Within PBEsol, VCoGe (space group #194) (biaxial ε$_{∥}$ = -0.8%, (0001) plane) (remark: doubtful: the average over energy may be far from the value at the Fermi level itself, and can even change the other way) is found to have a N(E) within ~0.2 eV of E$_{F}$ of 1.037 states/eV per atom.
Rb$_{2}$CdF$_{2}$Cl$_{2}$ (space group #139) was studied in PET-MAD-S 1.6+D3(BJ) (machine-learned potential) (remark: without LO-TO splitting), where its highest Γ-point phonon frequency equals 339 cm^-1.
ordered W$_{0.75}$Mo$_{0.25}$O$_{2}$ (space group #25) was studied in LDA, where its calculated electronic band gap equals 0.69 eV.
double perovskite MgLa$_{2}$GeO$_{6}$ (+3% axial strain in the [11-20] direction) was studied in PBEsol, where its static dielectric constant equals 27.8.
Within r2SCAN, LaNi$_{2}$Ag$_{3}$ (space group #191) is found to have a N(E) within ~0.2 eV of E$_{F}$ of 0.374 states/eV per atom, an isotropically averaged Drude plasma energy of 3.679 eV, a basal-plane Drude plasma energy ħω_p of 3.292 eV, a free-carrier plasma energy in the c direction of 4.350 eV, a direction-averaged resistivity scaling figure of merit (ρ$_{0λ}$) of 20.66 10⁻¹⁶ Ω m² and a product of resistivity and electron mean free path in the ab plane of 24.66 10⁻¹⁶ Ω m².
Fr$_{2}$PI$_{5}$ (space group #107) was studied in HSE06, where its calculated electronic band gap equals 2.61 eV.
Within r2SCAN, Ti$_{2}$Rh$_{2}$Co$_{3}$Ni (space group #69) (+2.4% axial strain in the [001] direction) (remark: without LO-TO splitting) is found to have a highest Γ-point phonon frequency of 285 cm^-1.
YSc5WO12 (space group P1) was studied in PBEsol, where its G$_{Hill}$ equals 79.29 GPa, its Young's modulus (Voigt–Reuss–Hill average) equals 206.2 GPa, its highest zone-center phonon frequency of the computed cell equals 817.8 cm^-1, its ΔE$_{mix}$ vs. R-3 Sc$_{6}$WO$_{12}$ and R-3 Y$_{6}$WO$_{12}$ equals 6.661 meV/atom, its ν$_{VRH}$ equals 0.300 and its speed of sound (longitudinal, polycrystalline) equals 7.293 km s⁻¹.